Computed values

Compound	Space group	System	Theory	Remark	Hole-capture cross section of the +1 charge state at 300 K, direct multiphonon process [cm²]
β-Ga2O3	C2/m	Ca on Ga's site next to a vacancy of O, on the O site with 3 Ga neighbours at a mean 1.91 Å and the Ga site with 6 O neighbours at a mean 2.00 Å, net spin 1 μB at charge +2 and 0 μB at charge +1, in a metastable form at charge +2	DD-r2SCAN + one-dimensional multiphonon theory with HSE06 coupling	the carrier changes its orbital on the way; the host also self-traps holes; from an extrapolated curve; the repulsion is overstated; such values missed their lab check badly, and real capture can be far faster	4.3e-19